DFT results

| Compound | Symmetry | Theory | Remark | Formation energy per atom [eV per atom] |
|---|---|---|---|---|
| AuCo3Sn4 | C2/m | PET-OMat-S (machine-learned potential) | - | -0.1 |
| cubic Laves phase ZrV$_2$ | - | PBEsol | - | 0.0 |
| TiTaW$_2$Co$_{12}$ | Amm2 | PBE | doubtful: it includes the strain energy of another functional's geometry | -0.1 |
| VFeBi | F-43m | PBEsol | - | 0.1 |